First-principles data

* intermetallic Sc<sub>6</sub>ZrAl [Cmmm]: DFT (r2SCAN) number of electrons per f.u. not assigned to any atom 0.11
* SbSc<sub>8</sub>Te<sub>3</sub> [Pm]: DFT (r2SCAN) number of electrons per f.u. not assigned to any atom 0.20
* intermetallic Sc<sub>3</sub>NiZn [Cmcm]: DFT (r2SCAN) number of electrons per f.u. not assigned to any atom 0.19
* Sr5Mg24 [I-43m]: DFT (r2SCAN) number of electrons per f.u. not assigned to any atom 1.82
* yttrium aluminum sulfide (Y<sub>7</sub>AlS<sub>5</sub>) [Cmcm]: DFT (r2SCAN) number of electrons per f.u. not assigned to any atom 0.16
* intermetallic Hf<sub>3</sub>Au<sub>4</sub> [I4/mmm]: DFT (r2SCAN) number of electrons per f.u. not assigned to any atom 0.09
* intermetallic ZrTi<sub>2</sub>Cu [P4/mmm]: DFT (r2SCAN) number of electrons per f.u. not assigned to any atom 0.17
* Sc2MgZr4 [Cmmm]: DFT (r2SCAN) number of electrons per f.u. not assigned to any atom 0.07
* intermetallic Ca<sub>13</sub>Ir<sub>2</sub> [P-1]: DFT (r2SCAN) number of electrons per f.u. not assigned to any atom 0.43
* Li6CdIn [Amm2]: DFT (r2SCAN) number of electrons per f.u. not assigned to any atom 0.03
* intermetallic ScHf<sub>2</sub>Zr<sub>4</sub> [R-3m]: DFT (r2SCAN) number of electrons per f.u. not assigned to any atom 0.19
* intermetallic BaCa<sub>4</sub>Rh<sub>2</sub> [Ima2]: DFT (r2SCAN) number of electrons per f.u. not assigned to any atom 0.16
* intermetallic Ti<sub>2</sub>CuAu [P4mm]: DFT (r2SCAN) number of electrons per f.u. not assigned to any atom 0.13
* intermetallic Y<sub>5</sub>Zn<sub>2</sub>Ga [I4/mcm]: DFT (r2SCAN) number of electrons per f.u. not assigned to any atom 0.03
* Ti3Pd2Zn [P4mm]: DFT (r2SCAN) number of electrons per f.u. not assigned to any atom 0.19
* Y5Cu2Al [I4/mcm]: DFT (r2SCAN) number of electrons per f.u. not assigned to any atom 0.12
* Ba<sub>6</sub>SbSi<sub>2</sub> [Immm]: DFT (r2SCAN) number of electrons per f.u. not assigned to any atom 0.31
* Y3Sc [P63/mmc]: DFT (r2SCAN) number of electrons per f.u. not assigned to any atom 0.19
* intermetallic Y<sub>5</sub>Cu<sub>2</sub>In [I4/mcm]: DFT (r2SCAN) number of electrons per f.u. not assigned to any atom 0.13